Computed values

harmonic transition-state theory on r2SCAN+rVV10//rev-vdW-DF2 run on dissociation step *CH3CO → *CH3 + *CO on the (100) facet of Ir (remark: the same calculation in rev-vdW-DF2 missed its lab check on barriers) finished: log10 of the rate constant of the forward reaction in s⁻¹ at 200 °C = 0.3, log10 of the rate constant of the forward reaction in s⁻¹ at 300 °C = 2.5, log10 of the rate constant of the forward reaction in s⁻¹ at 400 °C = 4.2, log₁₀(k_−1/s⁻¹), reverse step, per site with θ = 1 for each reacting adsorbate, T = 300 °C = -4.1
harmonic transition-state theory on RPBE//rev-vdW-DF2 run on reaction Rh(CH2CHCHCH2)(Cp)* → Rh(CH2CHCHCH2)* + (Cp)* on Rh(111) precovered with 1.9 (Cp) per nm², in-plane cell area 1.57 nm² (remark: an adsorbate's ring lies on the surface, and has nearly left its metal; an adsorbed state may be short-lived; no saddle, as the path falls straight to the products; may be too fast, as any rise to the separated fragments isn't counted; the reactant is unbound in this method, so this means little) finished: log10 of the rate constant of the forward reaction in s⁻¹ at 200 °C = 13.0, log10 of the rate constant of the forward reaction in s⁻¹ at 300 °C = 13.1, log10 of the rate constant of the forward reaction in s⁻¹ at 400 °C = 13.1